Computed values

MgCaSbCl [#166] by hybrid DFT (HSE06) → computed Eg^dir 2.63 eV
rutile TiO2 [P42/mnm] by r²SCAN+U → computed Eg^dir 2.38 eV [lab value: smallest direct gap = 3.2 eV (rutile)]
lithium iridate [#12] by hybrid DFT (HSE06) → computed Eg^dir 1.36 eV, computed band gap with SOC 1.09 eV
Cd4Te3S [Pmm2] by r²SCANh → computed Eg^dir 1.43 eV, ρ_calc 5.55 g/cm³, energy above the lowest-energy combination of other phases 25 meV/atom
Al₂C₃N₆ [#167] by hybrid DFT (HSE06) → computed Eg^dir 4.25 eV, ρ_calc 2.46 g/cm³, energy above the lowest-energy combination of other phases 134 meV/atom
AsS₃ [#167] by hybrid DFT (HSE06) → computed Eg^dir 3.18 eV
Mg₃Li₂Ge₂Se₈ [#4] by hybrid DFT (HSE06) → computed Eg^dir 2.24 eV, computed band gap with SOC 2.16 eV
Ga₄BaO₇ [#149] by hybrid DFT (HSE06) → computed Eg^dir 4.97 eV
ordered In₀.₅Al₀.₅Cl₂ [#19] by hybrid DFT (HSE06) → computed Eg^dir 5.08 eV, computed band gap with SOC 4.95 eV
germanium disulphide [#199] by hybrid DFT (HSE06) → computed Eg^dir 3.81 eV
Al₃BaLiN₄ [#8] by hybrid DFT (HSE06) → computed Eg^dir 3.21 eV
Ti5Pt2Cu3In3Sn2 [Cm] by DFT (r2SCAN) → computed Eg^dir 0.55 eV, computed band gap with SOC 0.36 eV